Tl2CN2 (P-1)
functional: r2SCAN+rVV10
pressure coefficient of the band gap dE_g/dP: -116 meV/GPa
calculated band gap volume deformation potential: 2.03 eV
bulk modulus (K): 17.4 GPa

rhombohedral YFeCo2 (R-3m)
functional: r2SCAN
minimum Fe–Co interatomic distance: 2.42 angstrom
minimum Y–Co interatomic distance: 2.94 angstrom
minimum Y–Fe interatomic distance: 2.96 angstrom

Na2CO3·10H2O (Cc)
functional: r2SCAN+rVV10 shifted to the HSE06 gap
E_onset (direct absorption, α = 1/μm): 7.63 eV
calculated absorption edge offset above E_g: 1.27 eV
E_onset (direct absorption, α = 10/μm): 8.35 eV
α at 589 nm (direct transitions only): 0.00 per μm
ideal solar cell efficiency for a 0.5 μm thick absorber with direct absorption only: 0.0 %

monoclinic FeBrF3 (P21)
functional: r2SCAN+U+rVV10
maximum sphere-projected spin moment: 3.83 μB
min E(other magnetic orders) − min E(altermagnetic orders): -3.7 meV per magnetic atom

tetragonal PH4At (P4/nmm)
functional: r2SCAN+rVV10
minimum P–H interatomic distance: 1.41 angstrom
minimum H–At interatomic distance: 2.88 angstrom

Pd3CuAu12 (P4/mmm)
functional: r2SCAN
mean Bader atomic volume of palladium: 15.3 Å³
mean Bader atomic volume of copper: 11.4 Å³
mean Bader atomic volume of gold: 17.4 Å³

orthorhombic Ba2MnPuS5 (Cmc21)
functional: r2SCAN+rVV10
m_h* along c: 2.0 m0
a-axis hole mass m_h,a: 5.2 m0
m_h* (∥ b): 28 m0

tetragonal YScZn2 (P4/mmm)
functional: r2SCAN
mean Bader charge on yttrium atoms: 1.47 e
mean Bader charge on scandium atoms: 1.45 e
mean Bader charge on zinc atoms: -1.46 e